[DFT (PBE)] PbSnBr2I2 (#160), neutral iodine monovacancy (next to 3 Sn), 24-atom supercell (remark: doubtful: the moment doesn't fit the electron count, so bands are partly filled on this k-mesh): net spin magnetisation per cell = 0.779 μ_B, maximum local spin moment = 0.089 μ_B
[PBE+D3(BJ)] zinc-blende ZnS (F-43m), neutral Zn vacancy, 32-atom cell (remark: doubtful: the moment doesn't fit the electron count, so bands are partly filled on this k-mesh): net spin magnetisation per cell = 0.888 μ_B, maximum local spin moment = 0.086 μ_B
[DFT (r2SCAN)] wurtzite CdS (P63mc), neutral Cd vacancy, 36-atom cell (remark: doubtful: the moment doesn't fit the electron count, so bands are partly filled on this k-mesh): net spin magnetisation per cell = 1.25 μ_B, maximum local spin moment = 0.158 μ_B
[DFT (PBEsol)] TaCo2 (#227), iron dopant on a cobalt site, sublattice concentration 1/16 (remark: doubtful): net spin magnetisation per cell = 5.872 μ_B
[RPBE] Ta2NiS5 (tantalum nickel sulfide) (#63), lanthanum dopant on a tantalum site, with 25% lanthanum (remark: doubtful): net spin magnetisation per cell = 0.207 μ_B, maximum local spin moment = 0.077 μ_B
[DFT (PBEsol)] AlBNP (#156), germanium dopant on an aluminum site, sublattice concentration 1/9 (remark: doubtful): net spin magnetisation per cell = 0.113 μ_B, maximum local spin moment = 0.013 μ_B
[hybrid DFT (HSE06)] Al2PAs (R3m), neutral Al vacancy (next to 3 As and 1 P), 52-atom cell (remark: doubtful): net spin magnetisation per cell = 3 μ_B
[AM05] WO3 (tungstia) (#63), neutral interstitial hydrogen, 32-atom supercell: net spin magnetisation per cell = 1 μ_B, maximum local spin moment = 0.367 μ_B
[PBE+U] MgB2TiO6 (#148), aluminum dopant on a titanium site, sublattice concentration 1/4: net spin magnetisation per cell = 0.998 μ_B, maximum local spin moment = 0.075 μ_B
[DFT (PBE)] Hf2ZrSe6, tantalum dopant on a hafnium site in a sheet, with 25% tantalum (remark: doubtful): net spin magnetisation per cell = 0.329 μ_B, maximum local spin moment = 0.175 μ_B
[DFT (PBE)] AlTaN2O (#9), tungsten dopant on a tantalum site, sublattice concentration 1/6: net spin magnetisation per cell = 1 μ_B, maximum local spin moment = 0.224 μ_B
[DFT (r2SCAN)] Sc4YN5 (C2/m), C substituting for N (next to 4 Sc and 2 Y), 6.67% C (remark: doubtful): net spin magnetisation per cell = 0.407 μ_B, maximum local spin moment = 0.179 μ_B
[PW91] Mg5ZnO6 (#65), copper dopant on a magnesium site (site 3 of 3), sublattice concentration 1/20: net spin magnetisation per cell = 1 μ_B, maximum local spin moment = 0.578 μ_B
[DFT (PBE)] schafarzikite-type zinc antimonite, aluminum dopant on a zinc site, sublattice concentration 1/4 (remark: doubtful): net spin magnetisation per cell = 0.158 μ_B, maximum local spin moment = 0.003 μ_B
[DFT (LDA)] Sc2O3 (scandium sesquioxide) (#12), nitrogen dopant on an oxygen site (4-fold site), sublattice concentration 1/18: net spin magnetisation per cell = 1 μ_B, maximum local spin moment = 0.786 μ_B
[DFT (PBEsol)] ZrSiC2 (#156), neutral zirconium monovacancy (site 1 of 3), 36-atom supercell (remark: doubtful: the moment doesn't fit the electron count, so bands are partly filled on this k-mesh): net spin magnetisation per cell = 1.872 μ_B, maximum local spin moment = 0.370 μ_B